## Co₂Fe₅ (110) surface (C2/m), t_film = 3.8 Å
PBEsol results
remark: doubtful
electronic DOS in a window of about ±0.2 eV centered on the Fermi energy: 1.005 states/eV per atom

## ZnMgSiO₄ (Imma), point defect Si_Mg⁰, 28-atom supercell, elemental reference states
SevenNet-0 (machine-learned potential) results
defect formation energy: 4.10 eV

## V2AlO4 (Imma), Mn substituting for V (6-fold site), 1 in 8
AM05 results
electronic DOS in a window of about ±0.4 eV centered on the Fermi energy: 0.514 states/eV per atom
spin polarization ratio near the Fermi energy: 79.79 %
net spin magnetic moment per cell: 21.95 μ_B
maximum local spin moment: 4.260 μ_B

## Al₃GaB₂N₆ (Cm), point defect Sn_Al (site 3 of 3), 1/9 substitution
PBE results
remark: doubtful: it includes the strain energy of another functional's geometry
ΔE_sub: 5.83 eV

## hexagonal-diamond Ge (P63/mmc)
r2SCAN results
calculated energy of the lowest unoccupied state relative to the highest occupied state: 0.090 eV

## 6H-zinc monosulfide, point defect Al_Zn (site 3 of 3), 1/18 substitution
PBE results
lattice parameter along the a axis: 3.867 Å
c lattice constant: 18.98 Å
⟨d_NN⟩ (dopant site, 4-fold coordination): 2.316 Å
ΔV_atom/V_atom: 1.577 %

## AlSc₂N₃ (001) surface (Immm), t_film = 13.9 Å
LDA results
VBM depth below vacuum: 3.71 eV

## InBP₂ (R3m), point defect Hg_In, 1/7 substitution
r2SCAN results
electronic DOS in a window of about ±0.4 eV centered on the Fermi energy: 0.130 states/eV per atom

## BiPtHf (110) surface (I4mm), t_film = 7.2 Å
PBE results
electronic DOS in a window of about ±0.2 eV centered on the Fermi energy: 0.727 states/eV per atom

## PbBi2SnO6 (R3), La substituting for Bi (site 2 of 2), 1 in 8
LDA results
ΔE_sub: -5.72 eV

## TiSi2C3 (I-4m2), neutral C-on-Si antisite, 54-atom cell
HSE03 results
calculated widest band gap in the vicinity of the Fermi level: 1.397 eV
calculated energy of the lowest unoccupied state relative to the highest occupied state: 1.397 eV

## γ-CuI (F-43m), (110) surface, 10.6 Å film
r2SCAN results
VBM depth below vacuum: 4.81 eV
measured: CuI (F-43m): ionisation energy 5.2 eV

## Ni₂CaSi (101̄0) surface (P6₃/mmc), t_film = 10.3 Å
LDA results
remark: doubtful: it includes the strain energy of another functional's geometry
surface energy per unit area: 1.97 J/m²

## Sb2Te3, sheet
PW91 results
VBM depth below vacuum: 4.88 eV

## lithium gallium disulfide (LiGaS₂) (P3m1), (112̄0) facet, t_film = 3.8 Å
PBEsol results
electron affinity: 3.41 eV

## molybdic anhydride-II (P2₁/m), free-standing 2D crystal, thickness of 2 layers
rev-vdW-DF2 results
electron affinity: 6.99 eV
measured: MoO3 (Pnma): electron affinity 6.4 eV

## Ta2TiC3 (Immm), (001) surface, 18.7 Å film
PBEsol results
work function φ: 4.11 eV

## SiGe (112̄0) surface (R3̄m), H-terminated 6.0 Å slab
PBE results
slab thickness between the outermost non-H nuclei: 3.915 Å
minimum interatomic distance excluding H atoms: 2.354 Å

## alpha-quartz GeO2 (P3121), (0001) surface, 5.8 Å film
rigid-ion Morse (force field) results
surface energy per unit area: 2.29 J/m²

## elemental tantalum (Ta) (Im3̄m)
rSCAN results
electronic DOS in a window of about ±0.4 eV centered on the Fermi energy: 1.246 states/eV per atom

## Al₂CuAg (112̄0) surface (P6̄m2), t_film = 8.5 Å
r2SCAN+SOC results
calculated energy gap: 0.00 eV

## cubic lanthanum iron oxide (Pm3̄m)
PBE results
lattice parameter along the a axis: 3.869 Å
calculated density: 6.961 g/cm^3
average nearest-neighbor distance ⟨d_NN⟩: 2.095 Å
mean Fe–neighbor distance (6 nearest neighbors): 1.934 Å
measured: LaFeO3 (orthorhombic, Pnma): density 6.63 g/cm³

## CuNi₂Ir (110) surface (Pmmm), t_film = 8.5 Å
LDA results
remark: doubtful: it includes the strain energy of another functional's geometry
surface energy per unit area: 2.78 J/m²

## AlIn₂N₂P (Cm)
SevenNet-0+D3(BJ) (machine-learned potential) results
volume per atom: 16.9 A^3/atom

## ReSb₄ (P1̄)
PBEsol results
ΔH_f: 0.20 eV atom⁻¹

## B20 nickel monosilicide
PBE results
D(E_F): 0.314 states/eV per atom

## vanadium aluminium carbide MAX phase (112̄0) surface (P6₃/mmc), t_film = 7.2 Å
PBEsol results
average nearest-neighbor distance ⟨d_NN⟩: 2.122 Å
z_max − z_min of the slab's atomic positions: 5.860 Å
shortest interatomic distance: 1.911 Å

## In₂NP (112̄0) surface (P3m1), t_film = 7.6 Å
PBEsol results
average nearest-neighbor distance ⟨d_NN⟩: 2.205 Å
z_max − z_min of the slab's atomic positions: 6.897 Å
shortest interatomic distance: 2.063 Å

## diarsenic triselenide (As₂Se₃) (P2₁/c), free-standing 2D crystal, thickness of 2 layers
PBE+D3(BJ) results
directionally averaged hole effective mass (harmonic mean): 0.379 m_0

## W₃NbS₄Se₄ (R3m)
PBE+D3(BJ) results
volume per atom: 18.6 A^3/atom

## CsCl-type IrLu, point defect V_Lu⁰, supercell size: 32 atoms
PBEsol results
remark: doubtful: the average over energy may be far from the value at the Fermi level itself, and can even change the other way
electronic DOS in a window of about ±0.4 eV centered on the Fermi energy: 0.345 states/eV per atom

## AlGaInAs₃ (010) surface (Cm), t_film = 4.1 Å
HSE06@PBE results
VBM depth below vacuum: 5.70 eV